[ωB97X-D3(BJ)] the gas-phase insertion SiH(CH3)3 + SiF2 → CH3SiH(CH3)SiF2CH3: Si-C distance (reacting bond in the first reactant) = 1.87 Å, Si-C Mayer bond order (reacting bond in the first reactant) = 1.11, Hirshfeld charge on the Si in the first reactant = 0.36 e
[ωB97X-D3(BJ)] gas-phase silyl-transfer TS leading from the reactants Al(CH₃)₂Cl and Si₂Cl₆ to the products Al(SiCl₃)(CH₃)Cl and SiCl₃CH₃, singlet pathway: Si-C distance (forming bond) = 2.23 Å, Si-C Mayer bond order (forming bond) = 0.53